Calculated properties

compound, symmetry, case, functional, remark, phonon frequency (below which 50% of the heat is carried) [THz], phonon mean free path (below which 50% of the heat is carried) [nm]
3C-SiC, F-43m, "Ca on Si's site, charge -1, 1 unpaired electron, no free-carrier scattering, 1e20 defects/cm³, 300 K, relaxation-time approximation", HSE06 (partly with r2SCAN force constants) + T-matrix and Boltzmann transport, "the same calculation in r2SCAN missed its lab check on dopants that give free carriers; the defect's scattering is probably a little low; leaves out scattering by the defect's spin or reorientation; may not be converged in the phonon mesh; from a small supercell, whose images affect the defect strongly", 2.1, 2100